Calculated properties

When an anatase TiO2 supercell of 16 formula units with 1 Ti replaced by Zn and 2 H added interstitially (lowest arrangement found, stress-free, space group P1, the ideal anatase cell's axes a ≤ b) is calculated with DFT-PBEsol (remark: not checked against measurements), the lattice constant a is 3.765 Å, the lattice constant b is 3.769 Å, the lattice constant c is 9.644 Å, the volume per formula unit is 34.21 Å³ and the largest deviation of a cell angle from 90° is 0.2 degrees.
We ran RPBE//rev-vdW-DF2 on CH3OH(ads) → CH3O(ads) + H(ads) on Mo(321) at a F precoverage of 10.8 nm⁻² (1.11 nm² cell) and found that its reverse activation barrier from the separately adsorbed products is 1.25 eV and its energy of the transition state less that on the clean surface, both relative to the gas is 0.94 eV.
We ran DFT-r2SCAN on the 102 O atoms in amorphous indium gallium zinc oxide with an atomic ratio of In:Ga:Zn = 2:3:1 (defect-free, quenched sample 8) (remark: not checked against measurements; a learned potential made the glass) and found that its mean initial-state O 1s binding-energy shift (of the 4 bonded to 3 In and 1 Ga, relative to the mean of all) is 0.25 eV, its mean initial-state O 1s binding-energy shift (of the 18 bonded to 1 In and 2 Ga, relative to the mean of all) is -0.06 eV, its mean initial-state O 1s binding-energy shift (of the 8 bonded to 1 In, 2 Ga and 1 Zn, relative to the mean of all) is 0.02 eV, its mean initial-state O 1s binding-energy shift (of the 3 bonded to 1 In and 3 Ga, relative to the mean of all) is 0.29 eV and its mean initial-state O 1s binding-energy shift (of the 11 bonded to 1 In, 1 Ga and 1 Zn, relative to the mean of all) is -0.14 eV.
We ran r2SCAN+rVV10//rev-vdW-DF2 on the reaction Ni(tmeda)Cl2* + Al(CH3)3* → Ni(tmeda)Cl* + Al(CH3)3Cl* on Ni(111) (tmeda: tetramethylethylenediamine) (remark: this method puts whole depositions too far uphill; a bond is so stretched that an adsorbate may be little more than its pieces) and found that its reaction energy (each species adsorbed separately) is -1.02 eV.
We ran DFT-HSE06 on a Re-for-Ga substitution in gallium nitride (charge +2, spin 1, about C3v symmetry, nucleus: N with 4 Ga at 1.93 to 1.96 Å, 4.95 Å from the atom with the most spin, mean of 3 alike) and found that its isotropic ¹⁴N hyperfine coupling a is 0.62 MHz, its axial ¹⁴N hyperfine coupling b (A∥ = a + 2b) is 0.14 MHz, its quadrupole coupling eQVzz/h of ¹⁴N is 0.34 MHz, its field-gradient asymmetry η is 0.23, its net spin on the atom (in its Voronoi cell) is 0.004 electrons and its net p spin on the atom (in its PAW sphere) is 0.003 electrons.
We ran HSE06 on r2SCAN geometries on ZnTe (F-43m) at 6.25% Ga occupancy of the Zn site (1.1×10²¹ Ga atoms per cm³) (periodic array of neutral dopants, at the undoped r2SCAN+rVV10 lattice, no spin-orbit coupling) (remark: not checked against measurements; its carriers are neither clearly free nor bound) and found that its shift of the valence band edge on doping (aligned at the host's cores) is -0.021 eV, its spectral weight kept by the valence band edge is 99 % and its share of the valence band edge on Ga is 0.5 %.
When the 14 Ga atoms in amorphous indium gallium zinc oxide with an atomic ratio of In:Ga:Zn = 3:1:1 (defect-free, quenched sample 7) is calculated with r2SCAN with semicore states (remark: such values missed their lab check; a learned potential made the glass), the mean size of the quadrupole coupling C_Q of ⁷¹Ga (over all) is 19.9 MHz, the mean size of the quadrupole coupling C_Q of ⁷¹Ga (over the 6 bonded to 4 O) is 20.7 MHz and the mean size of the quadrupole coupling C_Q of ⁷¹Ga (over the 8 bonded to 5 O) is 19.3 MHz.
We ran DD-r2SCAN on F on O's site next to a vacancy of Ga in β-Ga2O3 (space group C2/m) (on the Ga site with 4 O neighbours at a mean 1.84 Å and the O site with 3 Ga neighbours at a mean 1.91 Å, net spin 3 μB at charge +1 and 2 μB at charge 0, in a metastable form at charge 0) (remark: the spin is unsure; such values missed their lab check) and found that its vertical emission energy if radiative (electron capture at charge +1) is 2.18 eV and its vertical photoionization energy (electron release from charge 0) is 5.01 eV.
We ran DFT-r2SCAN on heavily doped GaSb (F-43m) with 3.12% substitution of Sb by Se ([Se] = 5.5×10²⁰ cm⁻³) (periodic array of neutral dopants, at the undoped r2SCAN+rVV10 lattice, no spin-orbit coupling) (remark: not checked against measurements) and found that its spectral weight kept by the unfolded band (at the Fermi surface) is 58 %, its share of the band on Se (at the Fermi surface) is 5.8 % and its share of the band on the replaced atom before doping (at the Fermi surface) is 1.6 %.
When an O atom (bonded to 3 In and 1 Zn; 3.00 Å from the defect) at an O vacancy holding one H (charge -1; as H on metal; the missing O was bonded to 2 In and 2 Zn; nearest metals Zn at 1.7 Å, Zn at 2.0 Å, In at 2.3 Å, In at 2.4 Å and Ga at 3.5 Å) in amorphous In-Ga-Zn oxide (In:Ga:Zn = 5:1:3) is calculated with LAK on r2SCAN geometries (remark: such values missed their lab check; a learned potential made the glass; it may ionize in a larger cell; metals trap two of the electrons, and in HSE06 such forms are almost never as stable as charge +1; the sign means little, as η is near 1), the quadrupole coupling C_Q of ¹⁷O is -1.80 MHz.
We ran binary-encounter-Bethe (BEB) theory on G0W0 levels//ωB97X-D3(BJ) on gaseous SbClBr (name: bromochloroantimony) (remark: not checked against measurements) and found that its total electron-impact ionization cross section at 70 eV is 12.5 Å², its total electron-impact ionization cross section at 100 eV is 11.5 Å², its total electron-impact ionization cross section at 200 eV is 8.49 Å², its total electron-impact ionization cross section at 500 eV is 4.69 Å² and its total electron-impact ionization cross section at 1000 eV is 2.77 Å².
We ran DD-r2SCAN on Ta on Zr's site in monoclinic ZrO2 (space group P21/c) (net spin 0 μB at charge +1 and 1 μB at charge 0) (remark: from an extrapolated curve; such barriers missed their lab check, and real ones can be far lower) and found that its classical capture barrier from the configuration-coordinate curves (electron capture at charge +1) is 0.02 eV.